Q: What does GGA-PBEsol give for the (021) surface plane of NbPt3 in Pmmn?
A: The vacuum work function is 5.11 eV.

Q: What does r²SCAN give for the (010) surface of Zr3GeSi in Cmmm?
A: The vacuum work function is 3.33 eV.

Q: What does r2SCAN+rVV10 give for the (010) surface plane of Sc2SnTe in Cmcm?
A: The vacuum work function is 3.52 eV.

Q: What does r²SCAN give for the (111) surface plane of Hf2CuGe4 in Cmcm?
A: The vacuum work function is 4.31 eV.

Task: estimate the r²SCAN result for the (311) surface plane of TiVIr2 in Cmcm.
Answer: vacuum work function 3.96 eV

Task: estimate the r²SCAN result for the (10-10) surface plane of Li4Pd3Ga in R-3m.
Answer: vacuum work function 3.03 eV

Q: What does GGA-PBEsol give for the (100) surface of Bi2Os2O7 in Fd-3m?
A: The vacuum work function is 4.42 eV.

Q: What does r²SCAN give for the (311) surface of Hf2ReCu in Fm-3m?
A: The vacuum work function is 3.52 eV.

Q: What does r²SCAN give for the (130) surface plane of Sc4ZnS2 in Cmcm?
A: The vacuum work function is 3.38 eV.

Task: estimate the r²SCAN result for the (0001) surface plane of TiRhZn in P-3m1.
Answer: vacuum work function 4.56 eV

Q: What does r²SCAN give for the (01-18) surface of Sc8ZrN6 in R-3?
A: The vacuum work function is 3.35 eV.

Task: estimate the r²SCAN result for the (110) surface plane of Fe4Al3Si in P4/mmm.
Answer: vacuum work function 4.56 eV

Task: estimate the r²SCAN result for the (010) surface of Zr3ZnGa3 in Cmcm.
Answer: vacuum work function 3.92 eV

Task: estimate the r²SCAN result for the (211) surface plane of MgPd in P4/mmm.
Answer: vacuum work function 3.87 eV

Task: estimate the DFT-LDA result for the (10-12) surface plane of AlB2-type ThAl2.
Answer: vacuum work function 3.76 eV

Task: estimate the r²SCAN result for the (101) surface plane of MgAlSi in Pnma.
Answer: vacuum work function 3.72 eV

Task: estimate the r²SCAN result for the (010) surface plane of BiCuS in Pnma.
Answer: vacuum work function 4.52 eV

Task: estimate the r2SCAN+rVV10 result for the (001) surface plane of Ca5PbGe2 in I4/mcm.
Answer: vacuum work function 4.24 eV

Q: What does r2SCAN+rVV10 give for the (0001) surface plane of Pd2AuTe6 in P-31m?
A: The vacuum work function is 4.95 eV.

Task: estimate the r²SCAN result for the (100) surface plane of UPtZn in Pnma.
Answer: vacuum work function 2.69 eV

Task: estimate the r²SCAN result for the (001) surface plane of Ti3MoC3 in Cmcm.
Answer: vacuum work function 4.17 eV

Task: estimate the r²SCAN result for the (201) surface plane of NdCoAsH in P4/nmm.
Answer: vacuum work function 3.75 eV

Q: What does GGA-PBEsol give for the (001) surface plane of HfTaN in P4/nmm?
A: The vacuum work function is 3.13 eV.

Q: What does r²SCAN give for the (100) surface plane of W11Al4 in P-1?
A: The vacuum work function is 4.24 eV.